AlSi2Bi [Pm, No. 6] by r2SCAN+rVV10 → theoretical density 5.27 g/cm3, decomposition energy (negative if stable) 66 meV/atom, cohesive energy 3.92 eV/atom, Fermi-level density of states 0.20 per eV per atom